First-principles data

## bare Mo(110), surface Mo atom (bonded to 10 Mo, and to 3 C of the adsorbate; 0.1 Å above the adsorbate-free surface's top heavy atom) beside intact adsorbed acetylacetone (enol), coverage 0.89 per nm²
RPBE ΔSCF on r2SCAN+rVV10 geometries results
remark: its lab check passed, but had no case like this
core-level Mo 3d5/2 binding energy (from the Fermi level, calibrated to one measured line): 227.79 eV
core-level Mo 3d5/2 binding-energy shift (relative to the substrate's own line): -0.11 eV